According to r²SCAN molecular dynamics, one impact of a neutral 14.3 eV Xe atom on bare Pt(111) surface (45° off-normal incidence, aimed along a line 1.61 Å from one top-layer Pt atom and 0.84 Å from another, substrate temperature 0 K, depths relative to the highest substrate atom, negative above it) (remark: one trajectory, not a mean) has a nearest-neighbor distance d_NN of the projectile at 1.3 fs of 4.45 Å, a nearest-neighbor distance d_NN of the projectile at 16.5 fs of 4.07 Å, a nearest-neighbor distance d_NN of the projectile at 30.6 fs of 3.55 Å, a nearest-neighbor distance d_NN of the projectile at 44.8 fs of 2.98 Å, a nearest-neighbor distance d_NN of the projectile at 59 fs of 2.47 Å and a nearest-neighbor distance d_NN of the projectile at 74 fs of 2.10 Å.

According to r²SCAN molecular dynamics, one impact of a neutral 15 eV He atom on bare W(100) (incident along the normal, on a line that passes 1.63 Å from W at the top and 1.06 Å from W 1.5 Å below the top, slab at 0 K, depths below the host's highest atom, negative above it) (remark: one trajectory, not a mean) has a nearest-neighbor distance d_NN of the projectile at 16.3 fs of 1.31 Å, a nearest-neighbor distance d_NN of the projectile at 20 fs of 1.55 Å, a nearest-neighbor distance d_NN of the projectile at 23.6 fs of 1.18 Å, a nearest-neighbor distance d_NN of the projectile at 32.7 fs of 1.38 Å, a nearest-neighbor distance d_NN of the projectile at 69 fs of 1.63 Å and a nearest-neighbor distance d_NN of the projectile at 100.7 fs of 1.52 Å.